Eliashberg theory (on r2SCAN's linear response, with PBEsol's spin-orbit correction) gives orthorhombic NiSb₂ (Pnnm) a γ (r2SCAN, with SOC correction if any) of 4.12 mJ/(mol K²), an anisotropic Eliashberg Tc (r2SCAN, with any spin-orbit correction) of 0.0 K, a total EPC strength of 0.28, an isotropic Eliashberg Tc of 0.0 K, a λ⟨ω²⟩ (r2SCAN, with any SOC correction) of 77 meV² and an Allen-Dynes logarithmic average frequency ωln (r2SCAN, any SOC correction included) of 13.4 meV.
AMSET without the carriers' screening of phonons (r2SCAN's bands fitted to HSE06's, with spin-orbit coupling) gives tetradymite (Bi₂Te₂S) (R-3m) (temperature: 600, bands: hse06, carriers: holes, doping: 19) a relative contribution of polar optical phonons to hole scattering in the pure crystal at 600 K of 90 %, a polar optical phonon scattering rate of holes in the pure crystal at 600 K of 126.1 per ps, a σ (p = 10¹⁹ cm⁻³, 600 K, AMSET) of 57 S/cm and a S (AMSET, p = 10¹⁹ cm⁻³, T = 600 K) of 224 μV K⁻¹.
HSE gives monoclinic Mo₃Sb₂O₁₂ (P2₁/c) (remark: without LO-TO splitting) a top zone-centre optical mode of 1037 cm^-1.
r2SCAN+rVV10 gives Tl2Cu2ZrTe4 (C2/m) a formation energy per atom of -0.5 eV/atom.
fully quasi-harmonic phonons in HSE06 (with r2SCAN's k-mesh correction) gives Nd3Te4 (I-43d) an average linear thermal expansion coefficient at room temperature (HSE06, full QHA) of 28.1 10⁻⁶/K.
HSE predicts that Sr2CdWO6 (P21/c) has a theoretical E_gap of 4.7 eV.
r2SCAN+rVV10 predicts that TaSe (R-3m) has a formation energy per atom of -0.7 eV/atom.
r2SCAN+DMFT at 600 K with a fixed double counting, paramagnetic, from the conductivity under 0.5 eV predicts that B2 FeRh (Pm-3m) has a DMFT plasma energy from the partial conductivity sum rule with a cutoff of 0.5 eV of 5.33 eV.